Computed values

Pb3ZrTi2O9 [P4mm] by HISS => average volume per atom 13 Å^3/atom
CdHg3ZnS5 [Imm2, No. 44], at a pressure of 2 GPa by DFT (r2SCAN) => average volume per atom 24 Å^3/atom
MgZnSSe [R3m] by DFT (r2SCAN) => average volume per atom 23 Å^3/atom
Cu4AlGaS6 [Cm] by r2SCAN+D4 => average volume per atom 18 Å^3/atom
CuGaW2O6 [R3, No. 146], +1.6% biaxial strain parallel to (0001) by DFT (PBEsol) => average volume per atom 11 Å^3/atom
Nb6Cu3Ag [Amm2, No. 38], -0.75% biaxial strain parallel to (010) by DFT (PBEsol) => average volume per atom 16 Å^3/atom
CdSbP [C2, No. 5], [100] axis strained uniaxially by +1.5% by hybrid DFT (HSE06) => average volume per atom 27 Å^3/atom
Nb2MoRu4Ag [P4/mmm, No. 123] by DFT (PBEsol) => average volume per atom 15 Å^3/atom